Calculated properties

hydroxylated α-Al₂O₃(0001) surface with 15.3 bridging OH groups per nm², band of the O-H stretch of OH bonded to two Al (the lower in wavenumber of 2 such; one mode per cell) at the reacting site before the step O-H* + SiMe3(NMe2) → O-SiMe3* + HNMe2, lateral cell size 1.4 nm² | PBEsol (remark: not checked against measurements) | infrared intensity (per cell, field normal to the surface): 6.8 km/mol
MgPd₅P in P4/mmm, r2SCAN-optimized geometry | HSE06 + Boltzmann transport with a constant mean free path (remark: not checked against measurements) | transverse orbital magnetoresistance Δρ/ρ (averaged over three axes, with field times mean free path at 100 T nm): 1.4 % | transverse orbital magnetoresistance Δρ/ρ (averaged over three axes, with field times mean free path at 1000 T nm): 33 % | longitudinal orbital magnetoresistance Δρ/ρ (averaged over three axes, with field times mean free path at 100 T nm): 0.48 % | longitudinal orbital magnetoresistance Δρ/ρ (averaged over three axes, with field times mean free path at 1000 T nm): 9.7 %
gas-phase dissociative ionization e⁻ + TeCl(OEt) → TeCl⁺ + OEt + 2 e⁻ | CCSD(T)//ωB97X-D3(BJ) (remark: not checked against measurements; a structure keeps a stray imaginary mode) | thermochemical threshold energy at 0 K: 11.17 eV
gas-phase ion-pair formation e⁻ + Ti(NH2)3(NMe2) → Ti(NH2)3⁺ + NMe2⁻ + e⁻ | B2GP-PLYP-D3(BJ)//ωB97X-D3(BJ) (remark: not checked against measurements) | thermochemical threshold energy at 0 K: 9.18 eV
amorphous phase of Al₂SiO₅, reaction Si-O + HF → Si-F + H-O of one molecule with one Si-O bond, attack at Si 4-fold coordinated by O, leaving O linked to 1 Si and 1 Al with a 155° bond angle, one 1.61 Å bond chosen for low product energy | PBE0-D3(BJ) on r2SCAN+rVV10 geometries (remark: the same calculation in r2SCAN+rVV10 missed its lab check on reaction energies; a learned potential made the glass; other bonds change too; the search is unsure in glasses with a metal; the molecule splits at another bond first) | reaction energy (from the free gas and the empty glass, negative if favourable): -1.00 eV
Dy2O3 in Ia-3, N on O's site | DD-RSH-CAM (remark: the host's gap may be too wide; this method missed its lab check; 4f levels left out) | transition level above valence band (+3/+2): 2.14 eV | transition level below conduction band (+3/+2): 4.60 eV | transition level above valence band (+2/0): 2.67 eV | transition level below conduction band (+2/0): 4.06 eV | transition level above valence band (0/-1): 3.49 eV | transition level below conduction band (0/-1): 3.24 eV
Y in place of Zr at the 180° domain wall on (100) in polar orthorhombic (Pca21) ZrO2, with the tetragonal pattern reversed and the polar layers in register, charge -1, defect at (0, 0, 0) of the non-polar parent's cell, one defect per 51 Å² of wall | LDA on r2SCAN+rVV10 geometries (remark: not checked against measurements; uncorrected for its images' field, which can attract the wall) | binding energy to the wall (positive if they attract): 0.098 eV | size of its energy difference between the two domains: 0.000 eV
LuAuSi in P6̄m2, r2SCAN-optimized geometry | r2SCAN + spin-orbit coupling | ballistic conductance per area (across the (0001) plane): 0.104 ×10¹⁵ S/m² | ballistic conductance per area (across the (10-10) plane): 0.108 ×10¹⁵ S/m² | ballistic conductance per area (across the (11-20) plane): 0.109 ×10¹⁵ S/m² | ballistic conductance per area (across the (10-11) plane): 0.114 ×10¹⁵ S/m²
transition state for the oxidative addition reaction Ru(C₆H₆) + CH₃OH → RuH(C₆H₆)(CH₃O) in the gas phase, on the triplet surface | ωB97X-D3(BJ) | O-H distance (breaking bond): 1.40 Å | O-H Mayer bond order (breaking bond): 0.36 | Ru-O distance (forming bond): 2.06 Å | Ru-O Mayer bond order (forming bond): 0.48 | Ru-H distance (forming bond): 1.65 Å | Ru-H Mayer bond order (forming bond): 0.59
oxygen-deficient HfO₂ in the antipolar Pbca phase, with 1.56% of oxygen sites empty and no charge compensation, supercell of Hf₃₂O₆₃, σ_ij = 0 for all components | r2SCAN+rVV10 | volume per cation site: 32.80 Å³
Be/Hf co-doped rocksalt AlN with 16.7% Be and 16.7% Hf on the cation sites, unstressed, disorder represented by a single Al₃₂Be₈Hf₈N₄₈ quasirandom cell | r2SCAN (remark: not checked against measurements) | lattice constant a: 4.155 Å
otherwise H-covered Ge(001) with a (2×1) reconstruction, reaction Cl* + H* → HCl(g) (recombinative desorption) with one atom from each of two neighbouring top atoms that aren't dimerised (GeH-Cl and SnH-H), 2.56 nm² slab cell | r2SCAN+rVV10 (remark: this method missed its lab check on barriers; a lower path may exist) | activation barrier: 1.63 eV | reverse barrier (from the adsorbed products): 1.50 eV